compound  space group  case  method  remark  result
trigonal AlIr3  #164  on the lattice of Co3Al  r²SCAN  -  computed bandgap energy 0.00 eV
orthorhombic ordered Sc0.5Ga0.5BN2  #38  -  GGA-PBEsol  -  lattice parameter along the a axis 2.865 angstrom; lattice parameter b 5.649 angstrom; c lattice constant 8.837 angstrom; ρ 4.467 g/cc; mean distance to the closest neighbouring atom 1.716 angstrom; distance from boron to the closest atom in its first coordination shell 1.585 angstrom
Ti2C  Fd-3m  -  SevenNet-0 (machine-learned potential)  -  E_form -0.72 eV per atom
monoclinic InS  #12  -  DFT-LDA  doubtful: it includes the strain energy of another functional's geometry  structural energy difference relative to the P-6m2 form -5.08 meV per atom
B2 AlRu  -  -  optB88-vdW  without LO-TO splitting  highest Γ-point phonon frequency 301 cm-1
PtSe2  -  two-dimensional crystal, +1.2% uniaxial strain in its plane, at right angles to a shortest lattice vector  PW91  doubtful  electron effective mass 0.29 m_e
CuSnO2  P4/nmm  -  vdW-DF-cx  -  DOS near EF (about ±0.2 eV) 0.393 states/eV per atom
monoclinic GeSiN2O  #8  +3% uniaxial strain along [010], other dimensions held  HSE06@PBE  -  computed bandgap energy 4.49 eV